Simulation summary

At the r2SCAN level, an In atom (bonded to 5 O; 3.74 Å from the defect) at an O vacancy holding two H (charge +2; as one H on metal and a hydroxyl; the missing O was bonded to 2 Ga and 1 Zn; nearest metals Ga at 1.7 Å, Ga at 1.9 Å, In at 4.0 Å, Ga at 4.0 Å and Zn at 4.2 Å) in reduced-density amorphous InGaZnO₄ (ρ = 5.24 g cm⁻³) (remark: not checked against measurements; a learned potential made the glass; without the cell's charged background, about 0.2 eV higher per unit of positive charge; with the core hole its sign may differ) shows an initial-state In 1s core-level binding energy shift relative to the In average in the defect-free film of -0.34 eV and an In 1s binding energy shift without final-state effects, relative to the same atom in the absence of the defect of 0.00 eV.